Calculated properties

amorphous InGaZnO4 generated with a cooling rate of 270 K/ps, O atom (bonded to 1 In, 1 Ga and 1 Zn; to 2 In, 1 Ga and 1 Zn without the defect; 1.55 Å from the defect) at interstitial H (charge -1; as a hydroxyl; nearest metals Zn at 2.6 Å, In at 2.7 Å, In at 2.7 Å, In at 2.7 Å and In at 2.9 Å) by LAK on r²SCAN geometries (remark: such values missed their lab check; a learned potential made the glass; it may ionize in a larger cell; metals trap two of the electrons, and in HSE06 such forms are almost never as stable as charge +1) => ¹⁷O quadrupole coupling constant (C_Q) 2.72 MHz